With scalar-relativistic Hartree-Fock, we obtain for an isolated F⁰–S⁰ atom pair (lowest electronic state found, classical scattering by the repulsive part of the potential, by centre-of-mass energy) (remark: not checked against measurements) a σMT(E = 100 eV) of 2.06 Å², a σMT(E = 300 eV) of 1.24 Å², a σMT(E = 1000 eV) of 0.528 Å² and a σMT(E = 3000 eV) of 0.210 Å². With scalar-relativistic r2SCAN, we obtain for an isolated N⁰–Ag⁰ atom pair (lowest electronic state found, classical scattering by the repulsive part of the potential, by centre-of-mass energy) (remark: not checked against measurements) a σMT(E = 100 eV) of 2.60 Å², a σMT(E = 300 eV) of 1.55 Å², a σMT(E = 1000 eV) of 0.784 Å² and a σMT(E = 3000 eV) of 0.351 Å². Calculations on an isolated Si⁰–Ru⁰ atom pair (lowest electronic state found, classical scattering by the repulsive part of the potential, by centre-of-mass energy) with scalar-relativistic ωB97M-V (remark: not checked against measurements) yield a σMT(E = 100 eV) of 3.59 Å², a σMT(E = 300 eV) of 2.24 Å², a σMT(E = 1000 eV) of 1.12 Å² and a σMT(E = 3000 eV) of 0.538 Å². With scalar-relativistic ωB97M-V, we obtain for an isolated Li⁰–Au⁰ atom pair (lowest electronic state found, classical scattering by the repulsive part of the potential, by centre-of-mass energy) (remark: not checked against measurements) a σMT(E = 100 eV) of 2.21 Å², a σMT(E = 300 eV) of 1.19 Å², a σMT(E = 1000 eV) of 0.543 Å² and a σMT(E = 3000 eV) of 0.230 Å². With scalar-relativistic CCSD(T), we obtain for an isolated P⁰–Sc⁰ atom pair (lowest electronic state found, classical scattering by the repulsive part of the potential, by centre-of-mass energy) (remark: not checked against measurements; less sure, as one determinant describes the pair poorly) a σMT(E = 100 eV) of 3.28 Å², a σMT(E = 300 eV) of 1.91 Å², a σMT(E = 1000 eV) of 0.840 Å² and a σMT(E = 3000 eV) of 0.369 Å². With scalar-relativistic MP2, we obtain for an isolated Si⁰–Kr⁰ atom pair (lowest electronic state found, classical scattering by the repulsive part of the potential, by centre-of-mass energy) (remark: not checked against measurements) a σMT(E = 100 eV) of 3.93 Å², a σMT(E = 300 eV) of 2.16 Å², a σMT(E = 1000 eV) of 1.04 Å² and a σMT(E = 3000 eV) of 0.481 Å². Calculations on an isolated Cr⁰–Pb⁰ atom pair (lowest electronic state found, classical scattering by the repulsive part of the potential, by centre-of-mass energy) with scalar-relativistic MP2 (remark: not checked against measurements) yield a σMT(E = 100 eV) of 4.90 Å², a σMT(E = 300 eV) of 3.01 Å² and a σMT(E = 1000 eV) of 1.65 Å². With scalar-relativistic LDA, we obtain for an isolated Zn⁰–Re⁰ atom pair (lowest electronic state found, classical scattering by the repulsive part of the potential, by centre-of-mass energy) (remark: not checked against measurements) a σMT(E = 100 eV) of 4.35 Å², a σMT(E = 300 eV) of 2.80 Å², a σMT(E = 1000 eV) of 1.61 Å² and a σMT(E = 3000 eV) of 0.914 Å². With scalar-relativistic r2SCAN, we obtain for an isolated Cu⁰–I⁰ atom pair (lowest electronic state found, classical scattering by the repulsive part of the potential, by centre-of-mass energy) (remark: not checked against measurements) a σMT(E = 100 eV) of 4.31 Å², a σMT(E = 300 eV) of 2.81 Å², a σMT(E = 1000 eV) of 1.58 Å² and a σMT(E = 3000 eV) of 0.832 Å². Calculations on an isolated Te⁰–Cs⁰ atom pair (lowest electronic state found, classical scattering by the repulsive part of the potential, by centre-of-mass energy) with scalar-relativistic Hartree-Fock (remark: not checked against measurements) yield a σMT(E = 100 eV) of 6.63 Å², a σMT(E = 300 eV) of 4.04 Å², a σMT(E = 1000 eV) of 2.21 Å² and a σMT(E = 3000 eV) of 1.16 Å². Calculations on an isolated Zn⁰–Br⁰ atom pair (lowest electronic state found, classical scattering by the repulsive part of the potential, by centre-of-mass energy) with scalar-relativistic PBE0 (remark: not checked against measurements) yield a σMT(E = 100 eV) of 3.80 Å², a σMT(E = 300 eV) of 2.38 Å², a σMT(E = 1000 eV) of 1.35 Å² and a σMT(E = 3000 eV) of 0.693 Å². Calculations on an isolated pair of neutral Sc and Tl atoms (lowest electronic state found, classical scattering by the repulsive part of the potential, by centre-of-mass energy) with scalar-relativistic Hartree-Fock (remark: not checked against measurements) yield a σMT(E = 100 eV) of 4.95 Å², a σMT(E = 300 eV) of 2.98 Å², a σMT(E = 1000 eV) of 1.61 Å² and a σMT(E = 3000 eV) of 0.849 Å². With scalar-relativistic ωB97M-V, we obtain for an isolated P⁰–Ge⁰ atom pair (lowest electronic state found, classical scattering by the repulsive part of the potential, by centre-of-mass energy) (remark: not checked against measurements) a σMT(E = 100 eV) of 3.26 Å², a σMT(E = 300 eV) of 1.89 Å², a σMT(E = 1000 eV) of 0.976 Å² and a σMT(E = 3000 eV) of 0.456 Å². With scalar-relativistic PBE0, we obtain for an isolated Re⁰–Pt⁰ atom pair (lowest electronic state found, classical scattering by the repulsive part of the potential, by centre-of-mass energy) (remark: not checked against measurements) a σMT(E = 100 eV) of 5.30 Å², a σMT(E = 300 eV) of 3.63 Å², a σMT(E = 1000 eV) of 2.21 Å² and a σMT(E = 3000 eV) of 1.31 Å². Calculations on an isolated Na⁰–Y⁰ atom pair (lowest electronic state found, classical scattering by the repulsive part of the potential, by centre-of-mass energy) with scalar-relativistic LDA (remark: not checked against measurements) yield a σMT(E = 100 eV) of 3.41 Å², a σMT(E = 300 eV) of 1.88 Å², a σMT(E = 1000 eV) of 0.937 Å² and a σMT(E = 3000 eV) of 0.427 Å². With scalar-relativistic PBE0, we obtain for an isolated Zn⁰–Ga⁰ atom pair (lowest electronic state found, classical scattering by the repulsive part of the potential, by centre-of-mass energy) (remark: not checked against measurements) a σMT(E = 100 eV) of 3.63 Å², a σMT(E = 300 eV) of 2.31 Å², a σMT(E = 1000 eV) of 1.25 Å² and a σMT(E = 3000 eV) of 0.630 Å². With scalar-relativistic Hartree-Fock, we obtain for an isolated Ag⁰–Sb⁰ atom pair (lowest electronic state found, classical scattering by the repulsive part of the potential, by centre-of-mass energy) (remark: not checked against measurements) a σMT(E = 100 eV) of 5.46 Å², a σMT(E = 300 eV) of 3.58 Å², a σMT(E = 1000 eV) of 2.00 Å² and a σMT(E = 3000 eV) of 1.09 Å². With scalar-relativistic ωB97M-V, we obtain for an isolated Ne⁰–Sc⁰ atom pair (lowest electronic state found, classical scattering by the repulsive part of the potential, by centre-of-mass energy) (remark: not checked against measurements) a σMT(E = 100 eV) of 2.59 Å², a σMT(E = 300 eV) of 1.38 Å², a σMT(E = 1000 eV) of 0.655 Å² and a σMT(E = 3000 eV) of 0.271 Å². With scalar-relativistic CCSD(T), we obtain for an isolated Se⁰–Re⁰ atom pair (lowest electronic state found, classical scattering by the repulsive part of the potential, by centre-of-mass energy) (remark: not checked against measurements) a σMT(E = 100 eV) of 4.81 Å², a σMT(E = 300 eV) of 3.11 Å² and a σMT(E = 1000 eV) of 1.74 Å². Calculations on an isolated Sn⁰–Sb⁰ atom pair (lowest electronic state found, classical scattering by the repulsive part of the potential, by centre-of-mass energy) with scalar-relativistic PBE0 (remark: not checked against measurements) yield a σMT(E = 100 eV) of 5.54 Å², a σMT(E = 300 eV) of 3.63 Å², a σMT(E = 1000 eV) of 2.07 Å² and a σMT(E = 3000 eV) of 1.12 Å². With scalar-relativistic PBE0, we obtain for an isolated pair of neutral Al and Mn atoms (lowest electronic state found, classical scattering by the repulsive part of the potential, by centre-of-mass energy) (remark: not checked against measurements) a σMT(E = 100 eV) of 2.97 Å², a σMT(E = 300 eV) of 1.73 Å², a σMT(E = 1000 eV) of 0.789 Å² and a σMT(E = 3000 eV) of 0.359 Å². With scalar-relativistic ωB97M-V, we obtain for an isolated Al⁰–Pt⁰ atom pair (lowest electronic state found, classical scattering by the repulsive part of the potential, by centre-of-mass energy) (remark: not checked against measurements) a σMT(E = 100 eV) of 3.88 Å², a σMT(E = 300 eV) of 2.42 Å², a σMT(E = 1000 eV) of 1.26 Å² and a σMT(E = 3000 eV) of 0.637 Å². With scalar-relativistic r2SCAN, we obtain for an isolated Br⁰–Nb⁰ atom pair (lowest electronic state found, classical scattering by the repulsive part of the potential, by centre-of-mass energy) (remark: not checked against measurements) a σMT(E = 100 eV) of 4.78 Å², a σMT(E = 300 eV) of 2.96 Å², a σMT(E = 1000 eV) of 1.55 Å² and a σMT(E = 3000 eV) of 0.822 Å². With scalar-relativistic Hartree-Fock, we obtain for an isolated Fe⁰–Xe⁰ atom pair (lowest electronic state found, classical scattering by the repulsive part of the potential, by centre-of-mass energy) (remark: not checked against measurements) a σMT(E = 100 eV) of 4.70 Å², a σMT(E = 300 eV) of 2.87 Å², a σMT(E = 1000 eV) of 1.53 Å² and a σMT(E = 3000 eV) of 0.801 Å². With scalar-relativistic CCSD(T), we obtain for an isolated pair of neutral Fe and Ge atoms (lowest electronic state found, classical scattering by the repulsive part of the potential, by centre-of-mass energy) (remark: not checked against measurements; a point of its curve is missing; less sure, as one determinant describes the pair poorly) a σMT(E = 100 eV) of 3.61 Å² and a σMT(E = 300 eV) of 2.26 Å². With scalar-relativistic CCSD(T), we obtain for an isolated Al⁰–As⁰ atom pair (lowest electronic state found, classical scattering by the repulsive part of the potential, by centre-of-mass energy) (remark: not checked against measurements) a σMT(E = 100 eV) of 3.16 Å², a σMT(E = 300 eV) of 1.83 Å², a σMT(E = 1000 eV) of 0.926 Å² and a σMT(E = 3000 eV) of 0.426 Å². With scalar-relativistic MP2, we obtain for an isolated neutral Ru–Ru atom pair (lowest electronic state found, classical scattering by the repulsive part of the potential, by centre-of-mass energy) (remark: not checked against measurements; less sure, as one determinant describes the pair poorly; far from CCSD(T), as second order isn't enough) a σMT(E = 100 eV) of 4.40 Å², a σMT(E = 300 eV) of 3.00 Å², a σMT(E = 1000 eV) of 1.79 Å² and a σMT(E = 3000 eV) of 0.969 Å². Calculations on an isolated pair of neutral Rh and Ag atoms (lowest electronic state found, classical scattering by the repulsive part of the potential, by centre-of-mass energy) with scalar-relativistic Hartree-Fock (remark: not checked against measurements) yield a σMT(E = 100 eV) of 5.08 Å², a σMT(E = 300 eV) of 3.20 Å², a σMT(E = 1000 eV) of 1.84 Å² and a σMT(E = 3000 eV) of 1.02 Å². With scalar-relativistic r2SCAN, we obtain for an isolated Ca⁰–Br⁰ atom pair (lowest electronic state found, classical scattering by the repulsive part of the potential, by centre-of-mass energy) (remark: not checked against measurements) a σMT(E = 100 eV) of 4.22 Å², a σMT(E = 300 eV) of 2.46 Å², a σMT(E = 1000 eV) of 1.18 Å² and a σMT(E = 3000 eV) of 0.578 Å². With scalar-relativistic MP2, we obtain for an isolated pair of neutral N and Pd atoms (lowest electronic state found, classical scattering by the repulsive part of the potential, by centre-of-mass energy) (remark: not checked against measurements) a σMT(E = 100 eV) of 2.46 Å², a σMT(E = 300 eV) of 1.51 Å², a σMT(E = 1000 eV) of 0.773 Å² and a σMT(E = 3000 eV) of 0.346 Å². With scalar-relativistic LDA, we obtain for an isolated Ru⁰–Ba⁰ atom pair (lowest electronic state found, classical scattering by the repulsive part of the potential, by centre-of-mass energy) (remark: not checked against measurements) a σMT(E = 100 eV) of 5.07 Å², a σMT(E = 300 eV) of 3.44 Å², a σMT(E = 1000 eV) of 1.97 Å² and a σMT(E = 3000 eV) of 1.07 Å². With scalar-relativistic CCSD(T), we obtain for an isolated Te⁰–Xe⁰ atom pair (lowest electronic state found, classical scattering by the repulsive part of the potential, by centre-of-mass energy) (remark: not checked against measurements) a σMT(E = 100 eV) of 6.35 Å² and a σMT(E = 300 eV) of 3.94 Å².